Calculated properties

| Crystal | System | Theory | Remark | Result |
|---|---|---|---|---|
| H-capped (001) face of silicon with 2×1 periodicity | band of the wag of GeH2 bonded to two Si (mixed with the twist of GeH2 bonded to two Si; 2 modes per cell) at the reacting site before the step H* + H* → H2(g) (with one atom from each of two neighbouring top atoms that aren't dimerised (GeH-H and GeH-H); each site atom also has an outer H), supercell cross-section 2.4 nm² | PBEsol | - | harmonic wavenumber (intensity-weighted mean) 567 cm-1 |
| a-SiO2 surface at a coverage of 4.1 OH/nm² | band of the bend of OH bonded to Si (mixed with the Si-O stretch of OH bonded to Si; motion of the slab's own bonds; the highest in wavenumber of 4 such; one mode per cell) at the reacting site after the step O-H* + O-MoCl4* → (O)2MoCl3* + HCl (earlier: MoCl5 binds at O-H and loses Cl as HCl), supercell cross-section 1.5 nm² | r2SCAN+rVV10 | such values missed their lab check in r2SCAN+rVV10; one small patch, and a learned potential made the glass; the product may have lower forms | harmonic wavenumber 1065 cm-1 |